Simulation summary

According to r2SCAN, Ag1 Li2 S4 V1 [#111] has a magnetic moment of 0.00 μB per atom. According to r2SCAN, rubidium hexafluorotantalate [#194] has a cell volume per atom of 26.3 Å³ per atom. At the HSE06 level, MgPoF6 [R-3] shows a computed band gap of 6.72 eV. According to r2SCAN+rVV10, Cs1 Mn4 P3 [#123] has a maximum local moment m_max of 3.73 μ_B, a magnetic polarization J of 0.00 T and a FM stabilisation energy against the most favourable competing order of -284.4 meV per magnetic atom. According to r2SCAN+U+rVV10, vanadium tetrafluoride [#53] has a max. AM spin splitting of 0.01 eV, a mean altermagnetic spin-splitting energy ⟨ΔE⟩ of 0.002 eV and an altermagnetic (AM) stabilisation energy ΔE = min(E_non-AM) − min(EAM) of 0.0 meV per magnetic atom. According to PBE, perovskite RbMnF3 [Pm-3m] has an E_form of -2.55 eV per atom. At the r2SCAN+D4 level, LiRhH8 [I-4] shows a magnetic moment of 0.00 μB per atom. At the HSE06 level, Na3InThO5 [Cm] shows a computed direct gap Eg^dir of 4.02 eV. According to r2SCAN, Li4 Mo3 O8 [#160] has a cell volume per atom of 9.3 Å³ per atom. At the r2SCAN level, Ge2 Mg1 Os1 [#63] shows a magnetic moment of 0.00 μB per atom. According to HSE06, Cs2 F6 Rb1 Y1 [#2] has a computed direct gap Eg^dir of 8.02 eV. According to r2SCAN, B3 Ir2 Mn1 [#189] has a shear elastic modulus of 132 GPa and a Young's modulus of 345 GPa. At the PBE level, sodium fluoborate [#20] shows a computed direct gap Eg^dir of 7.16 eV. In experiments on LiFeO2 (tetragonal, I41/amd), the ordered moment is 4.5 μB (for Fe, 77 K). At the r2SCAN+U level, LiFeO2 [P-4m2] shows a maximum local moment m_max of 3.71 μ_B, a magnetic polarization J of 0.00 T and a FM stabilisation energy against the most favourable competing order of -274 meV per magnetic atom. At the r2SCAN level, Mg1 N1 Ti2 [#164] shows a magnetic moment of 0.00 μB per atom. According to HSE06, LiTl2CuS2 [P-4m2] has a computed direct gap Eg^dir of 1.14 eV. According to r2SCAN, Li3CuCr8Se16 [P-4m2] has a magnetic moment of 0.73 μB per atom. In experiments on Na0.5Bi0.5TiO3 (alloy, rhombohedral perovskite, R3c), the density is 6.01 g/cm³ (ceramic, X-ray density, powder XRD Rietveld). At the r2SCAN level, NBT [#26] shows a mass density of 6.07 g/cc and a cohesive energy (E_coh) of 5.63 eV per atom. At the PBE level, B6 Re1 W2 [#63] (non-spin-polarized) shows a shear elastic modulus of 261 GPa and a Young's modulus of 615 GPa. According to r2SCAN+rVV10, Np1 Pt1 Sn1 [#216] has a mass density of 12.37 g/cc, a cohesive energy (E_coh) of 5.64 eV per atom and a total DOS at the Fermi energy of 1.272 per eV per atom. At the r2SCAN level, Br8 Ca3 Cs2 [#166] shows a cell volume per atom of 45.2 Å³ per atom. Measurements on Fe3 Pt1 (Cu3Au (L1_2) type, ordered, Pm-3m) find a saturation moment per atom of 2.2 μB (extrapolated to 0 K, magnetization). Measurements on Fe3 Pt1 (Cu3Au type, Pm-3m) find an ordered moment of 2.7 μB (for Fe, 4.2 K, atomically ordered). At the r2SCAN level, Fe3 Pt1 [#223] shows a maximum local moment m_max of 3.05 μ_B, a magnetic polarization J of 2.06 T, a magnitude of the spin polarization at the Fermi level of 50 % and a FM stabilisation energy against the most favourable competing order of 183 meV per magnetic atom. At the r2SCAN level, Cu3 Ru2 Sc3 Zn4 [#123] (non-spin-polarized) shows an E_form of -0.32 eV per atom. According to r2SCAN+U, Li1 Mn1 O4 V1 [#7] has a magnetic moment of 0.00 μB per atom.